Computed values

[GGA-PBEsol] NbP (space group F-43m): density of states within about 0.2 eV of the Fermi level = 1.010 states/eV per atom, mean Fermi velocity = 3.083 10⁵ m/s, energy relative to the I41md structure = 1083 meV/atom
[GGA-PBE] orthorhombic ZnSrOTe (space group Cmcm), same cell size and shape as SrNiOTe: density of states within about 0.2 eV of the Fermi level = 0.188 states/eV per atom
[GGA-PBEsol] rhombohedral In2PSb (space group R3m): density of states within about 0.2 eV of the Fermi level = 0.047 states/eV per atom
[r²SCAN] orthorhombic Mn-Pt-Co-Ni compound MnPtCoNi5 (space group Pmmm): density of states within about 0.2 eV of the Fermi level = 0.808 states/eV per atom, spin polarisation near the Fermi level = -63.10 %, largest spin moment on one atom = 3.604 μB
[GGA-PBEsol] trigonal AlGaNAs (space group P3m1), biaxially strained by -1.6% in the (0001) plane: density of states within about 0.2 eV of the Fermi level = 0.148 states/eV per atom, energy relative to the unstrained cell = 5.435 meV/atom, mean in-plane stress, positive in tension = -3.459 GPa
[LDA (VWN)] fcc Ag: density of states within about 0.2 eV of the Fermi level = 0.271 states/eV per atom, mean Fermi velocity = 13.98 10⁵ m/s
[RPBE] LaZn (space group Pm-3m): density of states within about 0.2 eV of the Fermi level = 1.059 states/eV per atom, mean Fermi velocity = 3.919 10⁵ m/s
[RPBE] monoclinic GeSi3C6 (space group Cm): density of states within about 0.2 eV of the Fermi level = 0.160 states/eV per atom
[PW91] CaCu5-type Ni5La (space group P6/mmm): density of states within about 0.2 eV of the Fermi level = 0.944 states/eV per atom, spin polarisation near the Fermi level = -33.77 %, largest spin moment on one atom = 0.334 μB
[TPSS] orthorhombic hafnium titanium germanide (HfTiGe2) (space group Pmma), -1.2% strain applied along the [001] axis: density of states within about 0.2 eV of the Fermi level = 0.478 states/eV per atom
[rev-vdW-DF2] rhombohedral In2PbS2Te2 (space group R3m): density of states within about 0.2 eV of the Fermi level = 0.608 states/eV per atom
[GGA-PBE] Co2FeAl (space group Fm-3m) (remark: doubtful): density of states within about 0.2 eV of the Fermi level = 0.255 states/eV per atom, spin polarisation near the Fermi level = 71.25 %